When Tl2Cu6Se3S (space group #8) is calculated with r2SCAN, the average distance between Se and its 4 nearest neighbours is 2.451 Å and the average distance between S and its 4 nearest neighbours is 2.329 Å.
When ordered CdSe0.75S0.25 (space group #38) is calculated with r2SCAN, the average distance between Se and its 4 nearest neighbours is 2.654 Å.
We ran HSE06 on Mg2Hg2Te3Se (space group #8) and found that its average distance between Se and its 4 nearest neighbours is 2.649 Å and its average distance between Te and its 4 nearest neighbours is 2.812 Å.
We ran r2SCAN on PbCd3SeS3 (space group #8) and found that its average distance between Se and its 4 nearest neighbours is 2.735 Å and its average distance between S and its 4 nearest neighbours is 2.624 Å.
We ran r2SCAN on Cd2Hg2SeS2Te (space group Pm) and found that its average distance between Se and its 4 nearest neighbours is 2.680 Å and its average distance between S and its 4 nearest neighbours is 2.577 Å.
We ran HSE06 on LiCu2VSe3S (space group #8) and found that its average distance between Se and its 4 nearest neighbours is 2.429 Å and its average distance between S and its 4 nearest neighbours is 2.293 Å.
We ran r2SCAN on Ag2In2SeS3 (space group #5) and found that its average distance between Se and its 4 nearest neighbours is 2.638 Å and its average distance between S and its 4 nearest neighbours is 2.521 Å.
When Sc2SnSeS3 (space group Cm) is calculated with r2SCAN, the average distance between Se and its 4 nearest neighbours is 2.834 Å and the average distance between S and its 4 nearest neighbours is 2.669 Å.
We ran r2SCAN on Y2Se3 (space group #12) and found that its average distance between Se and its 4 nearest neighbours is 2.866 Å.
We ran HSE06 on CdZn5STe4Se (space group #8) and found that its average distance between Se and its 4 nearest neighbours is 2.515 Å and its average distance between Te and its 4 nearest neighbours is 2.687 Å.
When Cd5ZnSe3STe2 (space group Cm) is calculated with HSE06, the average distance between Se and its 4 nearest neighbours is 2.655 Å and the average distance between S and its 4 nearest neighbours is 2.581 Å.
When Cu2HgSnTe2Se2 (space group #42) is calculated with r2SCAN, the average distance between Se and its 4 nearest neighbours is 2.561 Å.